Simulation summary

[MACE-MPA-0 (machine-learned potential)] Ce1 Ga6 Ir2 La1 (Amm2), -1% equibiaxial strain in (001): elastic strain energy = 0.820 meV atom⁻¹, average in-plane normal stress (+ tensile, − compressive) = -0.684 GPa
[PBEsol] F6 In1 Na2 Tl1 (R3), applied [0001]–[11-20] shear of +1.5%: elastic strain energy = 0.145 meV atom⁻¹, shear stress τ = 0.191 GPa
[SOGGA] Mg1 S4 Se1 Zn4 (R3m), +1% equibiaxial strain in (0001): elastic strain energy = 1.544 meV atom⁻¹, average in-plane normal stress (+ tensile, − compressive) = 1.339 GPa
[AM05] hexagonal ZnTe (P63mc), applied [11-20]–[0001] shear of +3.6%: elastic strain energy = 2.000 meV atom⁻¹, shear stress τ = 0.605 GPa
[PBEsol] BeZn3Te4 (R3m), +4.5% shear strain between [1-100] and [0001]: elastic strain energy = 4.062 meV atom⁻¹, shear stress τ = 1.106 GPa
[rVV10] Ga6 S1 Se5 (P3m1), uniaxial strain ε = +2.4% along [1-100]: elastic strain energy = 3.408 meV atom⁻¹, uniaxial tensile stress (negative in compression) = 1.804 GPa
[PET-OMat-S (machine-learned potential)] Ca2 S3 Y1 (P-3m1), uniaxial strain ε = +1.5% along [0001]: elastic strain energy = 1.430 meV atom⁻¹, uniaxial tensile stress (negative in compression) = 1.354 GPa
[r²SCAN+SOC] Ag1 La1 Li2 P2 (P-3m1), uniaxial strain ε = +3% along [0001]: elastic strain energy = 5.785 meV atom⁻¹, uniaxial tensile stress (negative in compression) = 3.342 GPa
[MACE-MPA-0 (machine-learned potential)] vacancy-ordered double perovskite Rb2SnCl6 (Fm-3m), +2% uniaxial strain along [001]: elastic strain energy = 0.379 meV atom⁻¹, uniaxial tensile stress (negative in compression) = 0.202 GPa
[optPBE-vdW] orthorhombic SiS2 (Ibam), +1.5% uniaxial strain along [100]: elastic strain energy = 0.064 meV atom⁻¹, uniaxial tensile stress (negative in compression) = 0.092 GPa
[PBEsol] Ag1 Bi1 Br6 Cs2 (Fm-3m), +1.5% equibiaxial strain in (001): elastic strain energy = 2.142 meV atom⁻¹, average in-plane normal stress (+ tensile, − compressive) = 0.651 GPa
[r2SCAN] As6 Ga5 In3 P2 (R3m), +0.8% equibiaxial strain in (0001): elastic strain energy = 1.400 meV atom⁻¹, average in-plane normal stress (+ tensile, − compressive) = 1.141 GPa